DFT results

SiHOH* on W(110) was studied in rev-vdW-DF2, where its d_min(Si–W), adsorbate Si to surface W equals 2.46 Å, its d_min(H–W), adsorbate H to surface W equals 1.83 Å, its O-H bond length of the adsorbed species equals 0.97 Å, its O-Si bond length of the adsorbed species equals 1.65 Å and its Si-H bond length of the adsorbed species equals 1.73 Å.

Within LAK + Boltzmann transport, Si-terminated MnP-type NiSi(001) roughened by a half-monolayer strip of its own atoms between two straight steps (cut with its top layer 0.59 Å above the next (Ni) layer, steps about 15.3 Å apart, 103 Å² surface cell) (remark: the same calculation in r2SCAN missed its lab check on pure metals; the bare face reconstructs in a wider cell) is found to have a complement of the specularity parameter, 1 - p (0 for specular scattering) of 0.412, a surface-scattering contribution to the resistivity–thickness product per surface, thick-film limit, averaged over current directions of 7.40 μΩ cm nm, a Δρ·d per surface (thick-film limit, current along [010], parallel to the steps) of 8.04 μΩ cm nm and a Δρ_⊥·t per surface in the large-thickness limit (current across the steps, along [100]) of 6.85 μΩ cm nm.

Within GGA-PBEsol, the band of the O-H stretch of hydrogen-bonded OH bonded to Si (the 2nd highest in wavenumber of 3 such; one mode per cell) at the reacting site after the step O-H* + Si(nPr)(OMe)3 → O-Si(nPr)(OMe)2* + MeOH on alpha-cristobalite SiO₂ (101) surface carrying 4.9 × 10¹⁴ single silanols/cm² (simulation cell of 1.6 nm²) (remark: the product may have lower forms) is found to have a mean bond distance of the stretching bonds of 0.990 Å.

silicon incorporated on aluminum sites at the Σ9 symmetric tilt GB (plane (221), rotation axis [11̄0]) in CsCl-type RuAl (solute concentration per unit boundary area: 1.25 nm⁻²) was studied in GGA-PBEsol (remark: not checked against measurements), where its energy of segregation from the same kind of site in bulk RuAl to the most stable site (negative if bound) equals -0.30 eV.